* WSSe (Pm), +0.75% uniaxial strain along [001]: r2SCAN+D3(BJ) CBM effective mass 0.49 m₀
* Cl2NbSe2, freestanding sheet, uniaxial ΔL/L_0 = -1% along the in-plane direction orthogonal to a shortest lattice vector: hybrid DFT (HSE06) transverse in-plane strain ε_trans 0.493 %
* BaNa2Se4Si (I-42m): rSCAN (remark: doubtful: it includes the strain energy of another functional's geometry) formation energy from the elements -1.35 eV atom⁻¹
* As4O7S (P-1), under an applied pressure of 3 GPa: r2SCAN+D3(BJ) CBM effective mass 1.09 m₀
* NiPdPtSi3 (Pmm2): DFT (PBEsol) average DOS within approximately ±0.2 eV of the Fermi level 0.336 states/eV per atom
* CeLi2Zn3 (P6/mmm): DFT (PBEsol) (remark: doubtful) average DOS within approximately ±0.2 eV of the Fermi level 1.607 states/eV per atom
* Co5Mn3 (Pmm2), under biaxial strain of +4.5% in the (001) plane, other dimensions fixed: DFT (PBEsol) (remark: doubtful) average DOS within approximately ±0.2 eV of the Fermi level 1.373 states/eV per atom, spin polarization P close to the Fermi level 10.70 %, maximum atom-resolved spin moment 1.385 μ_B, strain energy 72.43 meV atom⁻¹, mean biaxial stress (tension positive) 20.76 GPa
* Ga2GeIn2O8 (C2/m): PBEsol+D3 computed energy band gap 1.42 eV
* CuPd2Sn (P4/mmm), under an applied pressure of 4 GPa: optPBE-vdW average DOS within approximately ±0.2 eV of the Fermi level 0.417 states/eV per atom, average band velocity magnitude at E_F 6.627 10⁵ m/s
* Hg3TeSe2 (Cmc21), -3% uniaxial strain along [001]: GAM V/N 34.5 Å³/atom
* O (Cmme): r2SCAN+D3(BJ) total-energy difference E − E_C2/m 131.3 meV atom⁻¹
* Au3B2 (Imma): PET-OMat-S (machine-learned potential) (remark: without LO-TO splitting) highest-frequency Γ mode without LO–TO splitting 441 cm-1
* H6LiMnTl2 (P-3m1): PET-OMat-S (machine-learned potential) (remark: doubtful: it relaxed to a cell whose proportions differ from the given one's by over 8%; without LO-TO splitting) highest-frequency Γ mode without LO–TO splitting 1682 cm-1
* C12Zr (Fm-3m): hybrid DFT (HSE06) computed energy band gap 0.00 eV
* HgS3Se2Zn4 (Imm2), +1.2% equibiaxial strain in (100): DFT (r2SCAN) V/N 22.3 Å³/atom
* Cu2GeSb2Sr (P-3m1): MS-PBEl average DOS within approximately ±0.2 eV of the Fermi level 0.146 states/eV per atom